Simulation summary

| formula | space group | system | observed | functional | remark | result |
|---|---|---|---|---|---|---|
| rhombohedral Sn2RbAs3O12 | R-3, No. 148 | - | - | r2SCAN | doubtful | hole mass (harmonic mean over directions) 4.837 m_e |
| BiSBr | - | sheet, -1.5% biaxial strain in its plane | - | PBEsol | doubtful | hole mass (harmonic mean over directions) 0.746 m_e |
| NaLiIr2O4 | P2/m | +2.4% biaxial strain in the (010) plane | - | WC | doubtful | hole mass (harmonic mean over directions) 2.660 m_e |
| γ-cuprous bromide | - | - | hole mass 1.4 m_e | PBE | - | hole mass (harmonic mean over directions) 0.424 m_e |
| monoclinic ordered Cs0.5Rb0.5GeCl3 | Pm, No. 6 | uniaxial strain ∥ [100]: -1.6% | - | revPBE+D3(BJ) | doubtful | hole mass (harmonic mean over directions) 1.971 m_e |
| monoclinic MnSe2O6 | P21/c, No. 14 | uniaxial strain ∥ [001]: +1.5% | - | r2SCAN | doubtful | hole mass (harmonic mean over directions) 3.073 m_e |
| trigonal Ga2CS | P3m1, No. 156 | - | - | PBEsol | - | hole mass (harmonic mean over directions) 0.290 m_e |
| orthorhombic ordered BiOCl0.75Br0.25 | Amm2, No. 38 | (001) in-plane biaxial strain of +3% | - | vdW-DF2 | doubtful | hole mass (harmonic mean over directions) 1.846 m_e |
| trigonal WSSe | P3m1, No. 156 | +2.4% biaxial (0001) strain at constant perpendicular cell length | - | GFN1-xTB (tight binding) | - | hole mass (harmonic mean over directions) 0.730 m_e; energy relative to the unstrained cell 13.82 meV/atom; mean in-plane stress, positive in tension 4.923 GPa |
| monoclinic AlGa2BP4 | Cm, No. 8 | - | - | PBEsol | - | hole mass (harmonic mean over directions) 0.255 m_e |
| tetragonal potassium hexabromotellurate | - | - | - | PBE+D3(BJ) | doubtful | hole mass (harmonic mean over directions) 1.443 m_e |
| monoclinic InAl5AsSb5 | Cm, No. 8 | - | - | TPSS | doubtful | hole mass (harmonic mean over directions) 0.171 m_e |